DFT results

crystal; case; functional; remark; result
Pca2_1 Hf0.5Zr0.5O2 (100) slab in vacuum (6 cation layers); alternating hafnium and zirconium planes, polar along c, oxygen atoms added in peroxide form, 2 for every 26 Å² of each face; HSE06 on r²SCAN+rVV10 geometries; "this method missed its lab check; the k-mesh can miss a band edge"; "bulk-based ionization potential (IP) of the positive polar face 9.84 eV; bulk-based ionization potential (IP) of the negative polar face 10.00 eV"
freestanding polar orthorhombic (Pmn2_1) HfO2 (110) slab with 4 cation layers; clean slab, indexed to a 3.4 × 5.1 × 3.8 Å bulk cell; r²SCAN+rVV10; "not checked against measurements; the k-mesh can miss a band edge"; "IP (average of both sides) 6.85 eV; electron affinity averaged over both surfaces 2.79 eV; computed energy gap (counting any surface states) 4.07 eV"
unsupported (111) nanosheet of 3 cation layers taken from the cubic P-43m polymorph of ZrO2; uncovered surfaces, symmetry kept fixed; r²SCAN+rVV10; "not checked against measurements; keeps its phase only while its symmetry is held; the k-mesh can miss a band edge"; "surface ionization potential on the side where the vacuum level lies higher 7.06 eV; ionisation energy I measured to the lower of the slab's two vacuum levels 7.01 eV; EA (higher-vacuum-level surface) 2.86 eV; EA (lower-vacuum-level face) 2.81 eV; computed energy gap (counting any surface states) 4.20 eV"